Simulation summary

Crystal  Space group  System  experiment  Theory  Remark  Result
LuFe2BC  Cmcm  (110) surface  -  DFT (r2SCAN)  -  work function 2.97 eV
Gd7Sc8VO16  R-3m, no. 166  -  -  DFT (r2SCAN)  -  energy of formation -2.98 eV per atom
BaRh2Zn3  Cmcm, no. 63  -  -  r²SCAN+rVV10  -  net moment 0.00 μB per atom
Cd5TeS4  I-4m2, no. 119  -  -  the study of doping limits (r²SCAN, against HSE06's band edges)  -  n-type doping limit below the conduction-band bottom -0.58 eV; p-type doping limit above the valence-band top -0.28 eV; higher doping limit -0.28 eV
MgHg2Te3  Cc, no. 9  -  -  r²SCANh  -  volume 34.6 Å³ per atom
Mg2GaAsN4  Pmn21  -  -  a calculation of effective masses (r²SCAN on HSE06's structure, without spin-orbit coupling)  -  distance from the electrons' edge to the other spin's 0.00 eV; electrons' distance to the next band at their edge 1.86 eV; holes' least distance to the next band, among the states near their edge 0.04 eV; hole mass in the lightest direction 0.69 mₑ; distance from the holes' edge to the other spin's 0.00 eV; holes' distance to the next band at their edge 0.09 eV
NdP3O9·3H2O  P-6, no. 174  -  -  DFT (r2SCAN)  4f moments left out  net moment 0.00 μB per atom
Bi24ZrSb7Te48  Cm, no. 8  -  -  r²SCAN+rVV10  -  energy of formation -0.21 eV per atom
Ta5W  C2/m, no. 12  (101) surface  -  r²SCAN+rVV10  -  surface energy 3.03 J/m²
Hf3Sb  I-4, no. 82  ISPIN = 1  Hf3Sb (Fe3P type, I-4): density 12.37 g/cm³ (X-ray density, X-ray powder diffraction)  DFT (r2SCAN)  -  density 12.28 g/cm³; cohesive energy 5.85 eV/atom; states at Fermi level 0.547 per eV per atom
MgZr(BO3)2  R-3  (01-12) surface  -  DFT (r2SCAN)  -  surface energy 0.91 J/m²
Nd2Mn4Ir13  R3m, no. 160  (11-23) surface  -  DFT (r2SCAN)  -  surface energy 2.14 J/m²